DFT results

## LaRh6GeSi3 (P-6m2, hexagonal)
r2SCAN results
density of states at the Fermi energy: 0.32 per eV per atom

## MnFe2PtN (P4/mmm, tetragonal)
r2SCAN results
density of states at the Fermi energy: 0.53 per eV per atom

## HfTaGa6 (P4/mmm, tetragonal)
r2SCAN results
density of states at the Fermi energy: 0.15 per eV per atom

## La2PdCu5 (Cmcm)
r2SCAN results
density of states at the Fermi energy: 0.52 per eV per atom

## BaRhPt2In4 (R-3m, rhombohedral)
r2SCAN results
density of states at the Fermi energy: 0.48 per eV per atom

## Y5Co4Si10 (P4/mbm, tetragonal)
r2SCAN results
density of states at the Fermi energy: 0.43 per eV per atom

## Y3Zn4Sn2 (C2/m, monoclinic)
r2SCAN results
density of states at the Fermi energy: 0.34 per eV per atom

## Ti5RhIr4 (P4/mmm, tetragonal)
r2SCAN results
density of states at the Fermi energy: 0.94 per eV per atom